Relaxed structures from a DFT study of these cases:
- a Si vacancy with added 2 H near the interface of pseudomorphic Si0.5Ge0.5 on Si(001)
- a Si vacancy near the interface of pseudomorphic Si0.5Ge0.5 on Si(001)

They can include metastable forms and reference structures, such as a clean host or a free molecule. Learned potentials proposed many of the starting structures, and made any amorphous part.

A periodic cell (Ge60H2Si179), relaxed in HSE06:
241
Lattice="12.174 0 0 0 12.174 0 0 0 33.1968" pbc="T T T"
Ge 7.915 0.609 0.686
Si 11.598 1.831 0.669
Si 3.048 3.034 0.728
Si 6.675 4.279 0.669
Ge 10.351 5.484 0.664
Ge 1.84 6.682 0.714
Si 5.47 7.981 0.687
Ge 9.124 9.176 0.7
Ge 0.639 10.326 0.694
Si 4.275 11.587 0.722
Ge 0.026 0.031 2.109
Si 3.651 1.215 2.11
Ge 7.247 2.462 2.107
Ge 10.997 3.636 2.097
Si 2.413 4.823 2.11
Ge 6.072 6.12 2.052
Ge 9.788 7.326 2.13
Si 1.23 8.506 2.122
Si 4.893 9.774 2.095
Si 8.479 10.971 2.125
Si 1.864 0.616 3.515
Si 5.441 1.791 3.517
Ge 9.126 3.044 3.521
Si 0.627 4.259 3.521
Ge 4.228 5.476 3.5
Ge 7.899 6.732 3.527
Si 11.64 7.88 3.518
Ge 3.058 9.152 3.51
Si 6.681 10.366 3.51
Ge 10.318 11.558 3.508
Ge 1.218 2.425 4.946
Ge 4.854 3.615 4.945
Si 0.021 6.062 4.89
Si 3.64 7.303 4.904
Si 7.278 8.563 4.898
Ge 10.988 9.696 4.908
Si 2.46 11.002 4.908
Si 6.072 12.169 4.899
Ge 9.717 1.209 4.993
Ge 8.491 4.871 4.968
Si 7.84 0.607 6.328
Ge 1.839 6.649 6.32
Ge 5.468 7.894 6.295
Ge 9.115 9.078 6.325
Ge 0.638 10.407 6.341
Si 4.259 11.589 6.279
Si 11.57 1.804 6.379
Si 3.03 3.046 6.371
Si 6.678 4.209 6.357
Ge 10.392 5.466 6.352
Si 7.25 2.4 7.717
Si 10.985 3.609 7.732
Ge 4.837 9.767 7.705
Ge 8.537 10.975 7.724
Si 12.169 0.024 7.79
Ge 3.645 1.202 7.751
Si 2.454 4.835 7.757
Ge 6.071 6.037 7.761
Si 9.708 7.262 7.765
Ge 1.187 8.505 7.75
Si 5.476 1.846 9.149
Ge 9.117 2.993 9.08
Si 7.912 6.67 9.133
Si 10.368 11.526 9.144
Si 1.806 0.597 9.167
Ge 0.622 4.212 9.17
Si 4.236 5.42 9.163
Ge 11.509 7.873 9.199
Ge 3.021 9.134 9.191
Ge 6.688 10.35 9.154
Si 4.825 3.612 10.544
Ge 8.502 4.84 10.527
Ge 6.094 0.041 10.582
Ge 9.717 1.156 10.555
Si 1.253 2.382 10.585
Si 0.013 6.037 10.585
Ge 3.643 7.239 10.592
Ge 7.297 8.475 10.571
Si 10.893 9.73 10.561
Si 2.382 10.979 10.55
Ge 0.559 10.34 11.949
Si 7.92 0.586 12.02
Ge 11.58 1.773 11.978
Si 3.049 3.003 11.963
Ge 6.658 4.183 11.97
Ge 10.35 5.436 11.979
Si 1.803 6.603 11.978
Si 5.478 7.853 11.978
Si 9.107 9.155 11.969
Ge 4.202 11.576 11.961
Ge 1.19 8.455 13.347
Si 3.643 1.222 13.377
Si 7.318 2.378 13.4
Si 2.416 4.797 13.353
Ge 6.044 6.042 13.42
Ge 9.673 7.306 13.372
Ge 4.872 9.697 13.35
Si 8.538 10.947 13.372
Si 12.118 12.125 13.404
Ge 10.919 3.582 13.458
Ge 1.796 0.593 14.738
Ge 5.484 1.78 14.816
Si 0.625 4.227 14.758
Si 4.19 5.393 14.779
Si 7.896 6.619 14.802
Ge 11.514 7.918 14.821
Ge 3.039 9.046 14.793
Ge 6.719 10.339 14.791
Si 10.318 11.522 14.79
Si 9.059 2.961 14.853
Ge 1.192 2.429 16.206
Si 4.851 3.634 16.189
Si 8.501 4.812 16.175
Ge 0.007 6.026 16.179
Si 3.62 7.188 16.161
Ge 7.306 8.45 16.208
Si 10.903 9.755 16.214
Ge 2.392 10.927 16.188
Ge 9.637 1.09 16.294
Si 6.079 12.117 16.254
Si 6.688 4.211 17.549
Si 10.336 5.383 17.538
Si 5.415 7.811 17.514
Si 11.527 1.781 17.599
Si 3.058 3.031 17.581
Si 1.83 6.669 17.578
Si 9.137 9.073 17.622
Si 0.545 10.33 17.576
Si 4.228 11.555 17.558
Si 7.811 0.369 17.799
Si 4.718 9.64 18.802
Si 3.644 1.206 18.943
Si 7.286 2.381 18.942
Si 10.946 3.612 18.941
Si 2.444 4.857 18.938
Si 6.096 6.051 18.917
Si 9.784 7.214 18.881
Si 1.173 8.5 18.91
Si 12.144 12.146 18.949
Si 8.447 10.617 19.262
H 5.894 9.949 19.648
Si 7.943 6.719 20.233
Si 1.804 0.618 20.291
Si 5.439 1.905 20.308
Si 9.112 3.041 20.29
Si 0.607 4.26 20.282
Si 4.261 5.513 20.285
Si 11.555 7.892 20.283
Si 2.973 9.14 20.265
Si 10.336 11.529 20.339
H 6.441 11.218 20.889
Si 7.535 8.775 21.317
Si 1.222 2.452 21.649
Si 8.537 4.902 21.629
Si 0.038 6.098 21.643
Si 3.694 7.368 21.615
Si 2.46 10.988 21.64
Si 9.74 1.227 21.656
Si 4.861 3.721 21.664
Si 11.043 9.743 21.673
Si 6.055 0.182 21.754
Si 5.618 8.117 22.78
Si 7.933 0.685 23.05
Si 11.57 1.85 23.005
Si 3.04 3.087 23.009
Si 6.713 4.326 22.994
Si 10.37 5.506 22.99
Si 1.873 6.737 22.992
Si 9.177 9.18 22.961
Si 0.669 10.374 23.022
Si 4.244 11.634 23.034
Si 6.14 6.24 24.239
Si 9.756 7.343 24.334
Si 4.916 9.785 24.309
Si 8.542 10.99 24.348
Si 0.015 0.028 24.363
Si 3.642 1.278 24.382
Si 7.324 2.514 24.384
Si 10.972 3.686 24.36
Si 2.454 4.919 24.359
Si 1.256 8.546 24.366
Si 4.316 5.569 25.646
Si 1.827 0.655 25.732
Si 5.492 1.876 25.717
Si 9.154 3.095 25.735
Si 0.624 4.307 25.716
Si 7.93 6.748 25.689
Si 11.582 7.953 25.704
Si 3.095 9.159 25.691
Si 6.716 10.386 25.703
Si 10.361 11.596 25.716
Si 4.899 3.728 27.038
Si 6.103 0.038 27.063
Si 9.754 1.251 27.078
Si 1.227 2.484 27.081
Si 8.532 4.923 27.072
Si 0.008 6.13 27.073
Si 3.679 7.34 27.059
Si 7.321 8.56 27.065
Si 10.972 9.771 27.075
Si 2.465 10.987 27.053
Si 7.923 0.639 28.43
Si 11.58 1.861 28.438
Si 3.072 3.102 28.41
Si 6.712 4.295 28.43
Si 10.358 5.519 28.435
Si 1.846 6.734 28.421
Si 5.497 7.938 28.424
Si 9.142 9.163 28.433
Si 0.638 10.379 28.417
Si 4.279 11.599 28.422
Si 0.03 0.029 29.784
Si 3.668 1.26 29.77
Si 7.308 2.459 29.792
Si 10.964 3.684 29.794
Si 2.451 4.909 29.787
Si 6.092 6.112 29.791
Si 9.741 7.335 29.797
Si 1.235 8.559 29.784
Si 4.883 9.764 29.775
Si 8.531 10.989 29.793
Si 9.138 3.061 31.149
Si 0.63 4.279 31.144
Si 11.576 7.943 31.136
Si 3.064 9.157 31.146
Si 6.696 10.371 31.143
Si 10.372 11.595 31.136
Si 1.856 0.636 31.151
Si 5.476 1.852 31.154
Si 4.27 5.505 31.162
Si 7.91 6.718 31.154
Si 6.061 0.01 32.504
Si 9.775 1.239 32.507
Si 1.244 2.455 32.52
Si 4.85 3.666 32.529
Si 8.489 4.872 32.499
Si 0.014 6.111 32.477
Si 3.676 7.34 32.515
Si 7.284 8.543 32.507
Si 10.965 9.767 32.489
Si 2.485 10.982 32.514

A periodic cell (Ge60H2Si179, charge -1, net moment 1 μB), relaxed in HSE06:
241
Lattice="12.174 0 0 0 12.174 0 0 0 33.1968" pbc="T T T"
Ge 7.911 0.601 0.688
Si 11.594 1.823 0.672
Si 3.046 3.026 0.73
Si 6.673 4.272 0.67
Ge 10.346 5.477 0.665
Ge 1.836 6.675 0.715
Si 5.466 7.974 0.687
Ge 9.119 9.169 0.701
Ge 0.632 10.317 0.698
Si 4.271 11.579 0.724
Ge 0.026 0.025 2.111
Si 3.652 1.211 2.111
Ge 7.248 2.456 2.108
Ge 10.997 3.631 2.098
Si 2.413 4.818 2.111
Ge 6.073 6.115 2.051
Ge 9.787 7.321 2.13
Si 1.229 8.5 2.124
Si 4.893 9.769 2.095
Si 8.478 10.966 2.126
Si 1.864 0.616 3.515
Si 5.442 1.79 3.518
Ge 9.126 3.043 3.522
Si 0.627 4.258 3.521
Ge 4.228 5.476 3.5
Ge 7.898 6.731 3.528
Si 11.639 7.879 3.519
Ge 3.058 9.152 3.51
Si 6.681 10.365 3.511
Ge 10.317 11.557 3.509
Ge 1.221 2.427 4.946
Ge 4.858 3.617 4.945
Si 0.023 6.063 4.89
Si 3.644 7.305 4.903
Si 7.281 8.564 4.897
Ge 10.991 9.698 4.908
Si 2.464 11.006 4.906
Si 6.076 12.171 4.9
Ge 9.72 1.21 4.995
Ge 8.494 4.872 4.968
Si 7.842 0.613 6.329
Ge 1.842 6.656 6.317
Ge 5.471 7.9 6.294
Ge 9.117 9.085 6.325
Ge 0.643 10.416 6.338
Si 4.263 11.595 6.279
Si 11.573 1.81 6.379
Si 3.033 3.052 6.37
Si 6.682 4.214 6.357
Ge 10.394 5.473 6.351
Ge 3.652 1.21 7.749
Si 7.256 2.408 7.719
Si 10.989 3.618 7.731
Ge 1.196 8.518 7.745
Ge 4.845 9.775 7.705
Ge 8.543 10.983 7.726
Si 0.002 0.033 7.789
Si 2.46 4.843 7.754
Ge 6.078 6.045 7.758
Si 9.714 7.272 7.763
Ge 9.123 3.006 9.08
Si 7.917 6.684 9.131
Si 10.375 11.54 9.144
Si 1.813 0.61 9.164
Si 5.481 1.857 9.151
Ge 0.627 4.226 9.166
Si 4.242 5.432 9.158
Ge 11.518 7.892 9.191
Ge 3.029 9.145 9.188
Ge 6.694 10.362 9.157
Si 4.83 3.628 10.543
Ge 8.51 4.858 10.525
Si 2.393 10.992 10.546
Ge 6.101 0.055 10.585
Ge 9.727 1.171 10.556
Si 1.261 2.399 10.58
Si 0.027 6.061 10.573
Ge 3.656 7.251 10.588
Ge 7.308 8.488 10.572
Si 10.904 9.745 10.56
Ge 0.573 10.355 11.945
Si 7.929 0.605 12.021
Ge 11.593 1.793 11.976
Si 3.052 3.024 11.962
Ge 6.664 4.205 11.966
Ge 10.364 5.472 11.963
Si 1.816 6.62 11.972
Si 5.486 7.87 11.978
Si 9.117 9.175 11.969
Ge 4.208 11.591 11.962
Ge 1.208 8.469 13.343
Si 3.649 1.244 13.372
Si 7.328 2.405 13.393
Ge 10.941 3.627 13.433
Si 2.424 4.819 13.356
Ge 6.054 6.063 13.423
Ge 9.685 7.328 13.373
Ge 4.884 9.714 13.352
Si 8.551 10.968 13.371
Si 12.135 12.141 13.398
Ge 1.81 0.608 14.742
Ge 5.489 1.803 14.806
Si 9.086 3.02 14.815
Si 0.632 4.254 14.764
Si 4.2 5.415 14.783
Si 7.904 6.651 14.806
Ge 11.533 7.939 14.814
Ge 3.052 9.063 14.798
Ge 6.729 10.36 14.79
Si 10.338 11.546 14.781
Ge 9.671 1.165 16.228
Ge 1.206 2.45 16.205
Si 4.864 3.654 16.189
Si 8.509 4.842 16.174
Ge 0.003 6.05 16.192
Si 3.633 7.207 16.172
Ge 7.323 8.48 16.217
Si 10.916 9.769 16.206
Ge 2.413 10.944 16.198
Si 6.1 12.153 16.239
Si 5.428 7.835 17.526
Si 11.538 1.806 17.589
Si 3.072 3.045 17.581
Si 6.694 4.241 17.553
Si 10.321 5.431 17.561
Si 1.835 6.685 17.584
Si 9.146 9.146 17.622
Si 0.557 10.346 17.578
Si 4.26 11.567 17.562
Si 7.881 0.454 17.704
Si 4.743 9.659 18.826
Si 3.662 1.216 18.94
Si 7.303 2.401 18.918
Si 10.94 3.632 18.938
Si 2.444 4.865 18.942
Si 6.101 6.07 18.93
Si 9.741 7.269 18.905
Si 1.176 8.512 18.923
Si 12.153 12.167 18.95
Si 8.405 10.77 19.148
H 5.938 9.935 19.663
Si 1.821 0.618 20.282
Si 5.466 1.89 20.298
Si 9.115 3.034 20.294
Si 0.603 4.261 20.283
Si 4.263 5.508 20.291
Si 7.918 6.732 20.288
Si 11.543 7.898 20.286
Si 2.988 9.132 20.276
Si 10.316 11.535 20.281
H 6.474 11.18 20.883
Si 7.387 8.712 21.439
Si 9.738 1.205 21.64
Si 1.218 2.443 21.645
Si 8.526 4.887 21.626
Si 0.016 6.092 21.645
Si 3.682 7.346 21.639
Si 2.442 10.976 21.641
Si 6.055 0.144 21.735
Si 4.865 3.701 21.657
Si 10.976 9.742 21.652
Si 5.587 8.01 22.878
Si 7.929 0.653 23.039
Si 11.561 1.834 22.997
Si 3.041 3.066 23.005
Si 6.708 4.299 23.003
Si 10.352 5.492 22.995
Si 1.852 6.716 22.994
Si 9.125 9.13 22.964
Si 0.624 10.357 23
Si 4.243 11.601 23.027
Si 6.1 6.166 24.305
Si 9.75 7.328 24.348
Si 4.896 9.749 24.324
Si 8.531 10.957 24.344
Si 0.003 0.01 24.358
Si 3.638 1.248 24.376
Si 7.319 2.48 24.379
Si 10.962 3.667 24.356
Si 2.443 4.894 24.361
Si 1.233 8.534 24.359
Si 1.818 0.632 25.726
Si 5.484 1.849 25.716
Si 9.144 3.071 25.733
Si 0.613 4.283 25.716
Si 4.288 5.513 25.688
Si 7.921 6.718 25.7
Si 11.575 7.927 25.714
Si 3.071 9.142 25.696
Si 6.703 10.364 25.704
Si 10.347 11.574 25.712
Si 6.093 0.014 27.066
Si 9.745 1.229 27.077
Si 1.217 2.46 27.081
Si 4.881 3.682 27.063
Si 8.527 4.897 27.078
Si 0.006 6.107 27.08
Si 3.661 7.319 27.064
Si 7.311 8.538 27.067
Si 10.963 9.753 27.075
Si 2.449 10.968 27.059
Si 7.914 0.621 28.431
Si 11.571 1.842 28.438
Si 3.055 3.068 28.426
Si 6.703 4.272 28.435
Si 10.353 5.497 28.439
Si 1.838 6.713 28.432
Si 5.485 7.92 28.423
Si 9.133 9.145 28.433
Si 0.624 10.363 28.423
Si 4.267 11.579 28.425
Si 0.021 0.014 29.79
Si 3.657 1.233 29.783
Si 7.303 2.441 29.797
Si 10.96 3.665 29.797
Si 2.446 4.888 29.793
Si 6.085 6.095 29.791
Si 9.735 7.319 29.796
Si 1.226 8.543 29.789
Si 4.874 9.746 29.776
Si 8.524 10.973 29.794
Si 0.625 4.264 31.149
Si 11.568 7.93 31.139
Si 3.057 9.143 31.148
Si 6.689 10.357 31.143
Si 10.363 11.582 31.139
Si 1.845 0.617 31.16
Si 5.47 1.837 31.158
Si 9.133 3.046 31.151
Si 4.266 5.489 31.166
Si 7.903 6.705 31.153
Si 9.772 1.228 32.511
Si 1.241 2.442 32.525
Si 4.848 3.654 32.532
Si 8.486 4.862 32.499
Si 0.009 6.099 32.479
Si 3.673 7.328 32.516
Si 7.28 8.532 32.506
Si 10.96 9.755 32.491
Si 2.479 10.967 32.52
Si 6.058 12.171 32.506

A periodic cell (Ge60H2Si179, charge -2), relaxed in HSE06:
241
Lattice="12.174 0 0 0 12.174 0 0 0 33.1968" pbc="T T T"
Ge 7.905 0.594 0.687
Si 11.589 1.816 0.672
Si 3.042 3.019 0.729
Si 6.67 4.264 0.669
Ge 10.341 5.469 0.663
Ge 1.83 6.667 0.712
Si 5.461 7.967 0.684
Ge 9.113 9.162 0.699
Ge 0.625 10.307 0.699
Si 4.265 11.571 0.724
Ge 6.07 6.11 2.049
Ge 0.023 0.019 2.111
Si 3.65 1.206 2.11
Ge 7.246 2.451 2.108
Ge 10.994 3.626 2.097
Si 2.41 4.813 2.11
Ge 9.784 7.316 2.128
Si 1.226 8.493 2.124
Si 4.891 9.763 2.094
Si 8.475 10.961 2.126
Si 1.862 0.614 3.514
Si 5.44 1.788 3.517
Ge 9.124 3.04 3.522
Si 0.624 4.256 3.52
Ge 4.225 5.474 3.498
Ge 7.895 6.729 3.526
Si 11.635 7.876 3.518
Ge 3.055 9.149 3.509
Si 6.678 10.363 3.51
Ge 10.314 11.554 3.509
Ge 1.221 2.426 4.945
Ge 4.857 3.617 4.943
Si 0.023 6.062 4.888
Si 3.645 7.304 4.902
Si 7.281 8.564 4.896
Ge 10.991 9.697 4.908
Si 2.465 11.006 4.905
Si 6.077 12.17 4.9
Ge 9.72 1.21 4.996
Ge 8.494 4.872 4.967
Si 7.842 0.615 6.331
Ge 1.842 6.659 6.315
Ge 5.471 7.903 6.293
Ge 9.117 9.088 6.325
Ge 0.643 10.42 6.336
Si 4.264 11.597 6.278
Si 11.573 1.813 6.38
Si 3.034 3.055 6.369
Si 6.682 4.216 6.355
Ge 10.393 5.476 6.35
Ge 3.656 1.214 7.748
Si 7.256 2.413 7.718
Si 10.99 3.623 7.729
Ge 1.202 8.524 7.741
Ge 4.85 9.779 7.704
Ge 8.547 10.987 7.728
Si 0.005 0.038 7.789
Si 2.462 4.848 7.752
Ge 6.082 6.049 7.756
Si 9.716 7.276 7.763
Ge 9.123 3.014 9.079
Si 7.92 6.691 9.131
Si 10.379 11.548 9.147
Si 1.817 0.617 9.164
Si 5.483 1.863 9.152
Ge 0.628 4.236 9.164
Si 4.246 5.439 9.155
Ge 11.524 7.904 9.185
Ge 3.034 9.151 9.187
Ge 6.698 10.368 9.159
Si 4.832 3.637 10.542
Ge 8.512 4.866 10.527
Si 2.402 11 10.544
Ge 6.105 0.063 10.588
Ge 9.733 1.183 10.556
Si 1.265 2.41 10.576
Si 0.037 6.078 10.568
Ge 3.666 7.259 10.586
Ge 7.313 8.495 10.575
Si 10.914 9.754 10.561
Ge 0.587 10.362 11.945
Si 7.936 0.618 12.021
Ge 11.6 1.807 11.974
Si 3.05 3.041 11.962
Ge 6.663 4.215 11.968
Ge 10.371 5.498 11.952
Si 1.827 6.632 11.971
Si 5.492 7.882 11.983
Si 9.125 9.186 11.968
Ge 4.214 11.599 11.966
Ge 1.238 8.481 13.345
Si 3.645 1.26 13.365
Si 7.327 2.415 13.395
Ge 10.962 3.66 13.415
Si 2.435 4.839 13.366
Ge 6.055 6.072 13.427
Ge 9.687 7.344 13.379
Ge 4.89 9.724 13.361
Si 8.559 10.979 13.369
Si 12.157 12.156 13.391
Ge 1.826 0.607 14.751
Ge 5.478 1.813 14.802
Si 9.101 3.072 14.78
Si 0.64 4.275 14.772
Si 4.203 5.444 14.803
Si 7.899 6.672 14.812
Ge 11.559 7.941 14.799
Ge 3.068 9.075 14.823
Ge 6.741 10.375 14.793
Si 10.36 11.557 14.764
Ge 9.729 1.23 16.158
Ge 1.227 2.464 16.199
Si 4.867 3.668 16.189
Si 8.511 4.866 16.178
Ge 0.012 6.069 16.212
Si 3.675 7.239 16.214
Ge 7.291 8.488 16.23
Si 10.969 9.778 16.18
Ge 2.478 10.966 16.233
Si 6.061 12.157 16.233
Si 9.186 9.124 17.547
Si 7.893 0.613 17.555
Si 11.56 1.829 17.585
Si 3.086 3.041 17.587
Si 6.686 4.282 17.556
Si 10.312 5.464 17.576
Si 1.855 6.702 17.595
Si 5.415 7.947 17.627
Si 0.6 10.346 17.576
Si 4.324 11.463 17.662
Si 0.025 0.008 18.938
Si 3.689 1.192 18.919
Si 7.3 2.447 18.916
Si 10.942 3.649 18.937
Si 2.453 4.866 18.944
Si 6.096 6.108 18.93
Si 9.715 7.296 18.942
Si 8.626 10.979 18.853
Si 1.223 8.528 18.95
Si 5.083 9.746 19.103
H 7.499 10.487 19.685
Si 3.099 9.156 20.228
Si 1.855 0.615 20.284
Si 5.469 1.88 20.293
Si 9.12 3.043 20.294
Si 0.608 4.264 20.283
Si 4.266 5.516 20.297
Si 7.877 6.762 20.335
Si 11.556 7.904 20.277
Si 10.381 11.564 20.289
H 6.323 11.106 20.856
Si 7.207 8.709 21.481
Si 9.731 1.209 21.64
Si 1.216 2.435 21.639
Si 4.863 3.694 21.65
Si 8.512 4.894 21.62
Si 12.172 6.089 21.646
Si 3.66 7.35 21.642
Si 2.437 10.941 21.626
Si 6.038 0.11 21.715
Si 10.92 9.714 21.653
Si 5.544 7.924 22.946
Si 9.038 9.077 22.936
Si 7.915 0.614 23.022
Si 11.559 1.826 22.996
Si 3.039 3.053 23.001
Si 6.701 4.281 23.004
Si 10.336 5.485 22.997
Si 1.836 6.705 22.988
Si 0.597 10.338 22.98
Si 4.228 11.579 23.024
Si 6.072 6.112 24.349
Si 9.74 7.326 24.346
Si 4.878 9.721 24.329
Si 8.52 10.92 24.328
Si 12.165 12.165 24.349
Si 3.628 1.227 24.373
Si 7.31 2.449 24.363
Si 10.951 3.658 24.353
Si 2.432 4.88 24.358
Si 1.212 8.523 24.354
Si 1.806 0.615 25.722
Si 5.475 1.829 25.712
Si 9.132 3.05 25.724
Si 0.604 4.268 25.713
Si 4.264 5.473 25.716
Si 7.914 6.697 25.701
Si 11.564 7.906 25.717
Si 3.05 9.13 25.697
Si 6.69 10.346 25.698
Si 10.332 11.553 25.7
Si 9.736 1.209 27.069
Si 1.206 2.443 27.078
Si 4.865 3.648 27.078
Si 8.52 4.878 27.075
Si 0.003 6.091 27.082
Si 3.646 7.303 27.065
Si 7.301 8.521 27.063
Si 10.954 9.737 27.07
Si 2.434 10.953 27.061
Si 6.084 12.169 27.062
Si 7.904 0.606 28.427
Si 11.559 1.825 28.434
Si 3.04 3.041 28.435
Si 6.695 4.256 28.434
Si 10.346 5.48 28.436
Si 1.831 6.696 28.438
Si 5.474 7.906 28.42
Si 9.122 9.132 28.429
Si 0.61 10.35 28.423
Si 4.256 11.564 28.423
Si 0.011 0 29.79
Si 3.646 1.212 29.79
Si 7.297 2.426 29.796
Si 10.954 3.651 29.795
Si 2.442 4.871 29.796
Si 6.077 6.082 29.788
Si 9.727 7.305 29.791
Si 1.217 8.53 29.788
Si 4.866 9.732 29.774
Si 8.516 10.96 29.791
Si 0.618 4.251 31.148
Si 7.896 6.694 31.15
Si 11.559 7.918 31.137
Si 3.048 9.132 31.147
Si 6.681 10.347 31.141
Si 10.354 11.571 31.139
Si 1.834 0.601 31.165
Si 5.462 1.825 31.157
Si 9.127 3.034 31.151
Si 4.262 5.476 31.166
Si 9.766 1.218 32.511
Si 1.236 2.432 32.526
Si 4.845 3.643 32.533
Si 8.481 4.853 32.496
Si 0.004 6.089 32.476
Si 3.668 7.317 32.514
Si 7.274 8.522 32.504
Si 10.953 9.745 32.489
Si 2.472 10.954 32.523
Si 6.052 12.161 32.505
